Germanium incorporated on the tin sublattice (Ge_Sn) in SnZnAgZr (space group No. 47) (1 in 8) was studied in DFT (PBEsol), where its average DOS within approximately ±0.4 eV of the Fermi level equals 0.355 states/eV per atom.

Within HSE12s, Ba3TaSn2O9 (space group P4/mmm) is found to have an average DOS within approximately ±0.4 eV of the Fermi level of 0.067 states/eV per atom.

Cu4Ag3InCo2 (space group No. 38) was studied in TM, where its average DOS within approximately ±0.4 eV of the Fermi level equals 0.500 states/eV per atom, its spin polarization P close to the Fermi level equals -34.24 % and its largest local magnetic moment (spin contribution) equals 1.590 Bohr magnetons.

Within r2SCAN meta-GGA, a neutral vacant platinum site (Va_Pt) in PtVNb6 (space group No. 139) (32-atom cell) is found to have an average DOS within approximately ±0.4 eV of the Fermi level of 1.003 states/eV per atom.

Within v2-sregTM, a neutral Ir vacancy in Ru6IrAg (space group P4/mmm) (32-atom cell) is found to have an average DOS within approximately ±0.4 eV of the Fermi level of 1.343 states/eV per atom.

Within HISS, Co4Y2Si3P (space group No. 99) is found to have an average DOS within approximately ±0.4 eV of the Fermi level of 0.265 states/eV per atom and a largest local magnetic moment (spin contribution) of 0.907 Bohr magnetons.

α′-InAg3 (space group No. 221) was studied in PBEsol+SOC (remark: doubtful), where its average DOS within approximately ±0.4 eV of the Fermi level equals 0.314 states/eV per atom.

Tl3La5 (space group No. 140) was studied in MS1, where its average DOS within approximately ±0.4 eV of the Fermi level equals 0.985 states/eV per atom.